We ran SevenNet-0+D3(BJ) (machine-learned potential) on W2SSeTe2 (space group P3m1) (-1.5% biaxial strain in the (0001) plane) and found that its wavenumber of the lowest-lying optical phonon at the Brillouin zone centre (negative if imaginary) is 15.22 cm-1.